First-principles data

(10-14)-oriented ilmenite-type NaNbO3 surface (space group No. 148) by r2SCAN+rVV10 → surface energy 0.74 J/m2
triclinic CuGd3O6 (space group No. 2), temperature: 300 by r2SCAN+U → 4-phonon to total scattering rate ratio τ_4ph⁻¹/τ_tot⁻¹ for heat-carrying modes (phonon BTE, r2SCAN+U, 300 K) 14.4 %, mean free path at which the normalized cumulative κ_ph reaches 0.5 at 300 K in r²SCAN+U BTE calculations 19.0 nm